Computed values

At the r2SCAN+rVV10 level, α-quartz SiO2(10-10) with 7.6 vicinal silanols per nm², after replacing 5.3 OH per nm² by Cl (surface area of 1.31 nm² per cell) (remark: from a provisional projection) shows a mean Cl-Si ICOHP for added Cl bonded to 1 Si of -8.14 eV and a mean BO(Cl–Si) by ICOBI, added Cl bonded to 1 Si of 0.90.